Simulation summary

Q: What does r2SCAN meta-GGA give for Li3SnGe2 [Cmmm]?
A: The ωp,mid/ωp,max (principal values) is 1, the solar absorptance αs (flat surface) is 14 %, the visible light transmittance of a film 10 nm thick is 33 %, the plasmonic quality factor −ε1/ε2 at 633 nm is 3.13, the R(633 nm) is 90 % and the 633 nm reflectivity contrast between light polarizations is 2 points.